Calculated properties

InAu3Sn (Pmmn, No. 59) by DFT (r2SCAN) => formation enthalpy -0.1 eV per atom
ScCr2W3 (Cm) by hybrid DFT (HSE06) => theoretical E_gap 0.0 eV
Ba4PoI4 (C2/m), (110) surface, 9.2 Å film by r2SCAN+SOC (remark: doubtful: it includes the strain energy of another functional's geometry) => surface energy 0.4 J/m²
Zr2TiV6Mn3 (Immm, No. 71) by DFT (PBEsol) => polycrystalline shear wave velocity 2.571 km/s, Debye temperature ΘD from the average sound velocity 360.3 K
Zr8NbMoGa6 (I-42m, No. 121) by hybrid DFT (HSE06) => formation enthalpy -0.5 eV per atom
CaV2O5 (P2_1/m, No. 11) by hybrid DFT (HSE06) => lattice parameter along the a axis 3.563 Å, b 11.31 Å, unit-cell parameter c 5.008 Å
ScAgSe2 (P-3m1, No. 164) by r2SCANh => theoretical E_gap 1.6 eV
LaCoN3 (C2/m), (010) surface, 6.0 Å film by HISS => theoretical E_gap 1.1 eV
(100) Ti2Co surface (I4/mcm, No. 140), 8.7-Å-thick slab by hybrid DFT (HSE06) => work function φ 2.7 eV
Ru3Rh2Co5 (P3m1), Ga substituting for Co (site 5 of 5), 20% Ga by DFT (LDA) (remark: doubtful) => DOS near EF (about ±0.4 eV) 1.246 states/eV per atom, spin polarisation near the Fermi level 1.81 %, net magnetic moment of the simulation cell (spin only) 3.071 Bohr magnetons, max. atomic spin moment ms 1.583 Bohr magnetons
(010) ZrTiO4 surface (P2/c, No. 13), 10.2-Å-thick slab by DFT (PBEsol) => ionization potential (IP) 7.9 eV
Ca2Nb4Ir3Pt (Amm2, No. 38) by PET-OMAD-S (machine-learned potential) => arithmetic mean of the Voigt and Reuss shear moduli 48.28 GPa, Young's modulus E in the Hill approximation 130.5 GPa, ω_max(Γ) of the simulation cell 277.7 cm-1, ν (Hill average) 0.352, vL (polycrystal) 4.603 km/s, polycrystalline shear wave velocity 2.200 km/s
(010) Ge3SiC4 surface (Cm, No. 8), 13.0-Å-thick slab by DFT (r2SCAN) (remark: doubtful: so small a gap may close between the k-points) => theoretical E_gap 0.0 eV
(10-10) PtAg surface (P-3m1, No. 164), 9.6-Å-thick slab by N12 (remark: doubtful: it includes the strain energy of another functional's geometry) => surface energy 1.2 J/m²
(110) Zr5Mo surface (P4/mmm, No. 123), 9.3-Å-thick slab by r2SCAN+SOC => DOS near EF (about ±0.2 eV) 1.158 states/eV per atom
Fe2ZnAl (I4/mmm, No. 139), neutral Fe-on-Al antisite defect (Fe_Al), 36-atom supercell by PBEsol+DMFT => largest screened d-shell local moment in the paramagnetic phase 2.065 Bohr magnetons, maximum equal-time d-shell moment 2.459 Bohr magnetons
(100) LaPd2Ga2 surface (P4/nmm, No. 129), 8.8-Å-thick slab by DFT (r2SCAN) => average nearest-neighbour interatomic distance 2.612 Å, height difference between the highest and lowest nuclei in the film 6.906 Å, minimum nearest-neighbour distance 2.479 Å
Ta2Nb2Pt5 (Immm) by PET-OMat-S (machine-learned potential) => compression modulus 219 GPa
AuNbS3 (Cmcm, No. 63), neutral S self-interstitial (S_i), 30-atom host supercell, chemical potentials taken from the elemental phases by OFR2 (remark: doubtful: it includes the strain energy of another functional's geometry) => ΔEf 1.8 eV
Y6CoCu5 (C2/m, No. 12), Ni-for-Cu substitution (Ni_Cu) (site 2 of 3), substitution level 1/10 by DFT (r2SCAN) => DOS near EF (about ±0.4 eV) 0.671 states/eV per atom
(010) GaAlPSb surface (Cm, No. 8), 10.2-Å-thick slab by DFT (r2SCAN) => ionization potential (IP) 5.0 eV
Fe3CoP4 (Pm, No. 6), Pt-for-Co substitution (Pt_Co), substitution level 1/4 by DFT (PBEsol) => DOS near EF (about ±0.4 eV) 0.540 states/eV per atom
YRu2Zn2C (P4/mmm, No. 123) by BLYP (remark: doubtful: it includes the strain energy of another functional's geometry) => formation enthalpy -0.3 eV per atom
(100) Sm2Fe2O3Se2 surface (I4/mmm, No. 139), 3.9-Å-thick slab by DFT (r2SCAN) => work function φ 4.7 eV
L12 ZrAl3 (Pm-3m) by hybrid DFT (HSE06) => theoretical E_gap 0.0 eV; vs measured: ZrAl3 (tetragonal, I4/mmm): band gap 0 eV (a metal, no gap)
Nb2Ru (P-3m1) by PET-OMat-S (machine-learned potential) => arithmetic mean of the Voigt and Reuss shear moduli 83.18 GPa, Young's modulus E in the Hill approximation 220.5 GPa, C11 314.5 GPa, C12 153.1 GPa, C13 162.8 GPa, C33 309.5 GPa
Na2MnSnBr6 (R3, No. 146), neutral Br-on-Sn antisite defect (Br_Sn), 40-atom host supercell, chemical potentials taken from the elemental phases by r2SCAN+rVV10 (remark: doubtful) => ΔEf 3.1 eV
Mn13Si3 (Pm-3m, No. 221), Fe-for-Mn substitution (Fe_Mn) (site 2 of 4), substitution level 1/26 by DFT (r2SCAN) (remark: doubtful) => energy of substitution 0.6 eV
Ba2SrCaTi4O12 (I4mm) by r2SCAN+rVV10 => atomic volume 12 Å³/atom
Ta2NbRu (Fm-3m, No. 225) by DFT (LDA) => DOS near EF (about ±0.4 eV) 0.645 states/eV per atom
(11-20) GaBN2 surface (P3m1, No. 156), 5.7-Å-thick slab by AM05 => ionization potential (IP) 5.1 eV
WGeSi (P4mm), Ga substituting for Si (next to 1 Ge, 4 Si and 5 W), 1 in 16 by DFT (r2SCAN) => energy of substitution 0.4 eV